Mo$_{2}$Al (space group P$\bar{3}$m1) by HSE12s → N(E) within ~0.2 eV of E$_{F}$ 0.386 states/eV per atom, average Fermi velocity 7.250 10⁵ m/s
CaScB$_{4}$ (space group P6/mmm), (11$\bar{2}$0) slab, 9.5 Å film by optB86b-vdW → work function φ 3.26 eV
SrAg$_{2}$GeS$_{3}$Se (space group P1), point defect As$_\text{S}$ (site 3 of 3), 1 in 12 by PET-OMat-S+D3(BJ) (machine-learned potential) → ΔE$_{sub}$ 1.66 eV
Hf$_{3}$TiCr$_{2}$Si$_{4}$ (space group Amm2) by HSE → calculated energy gap 0.00 eV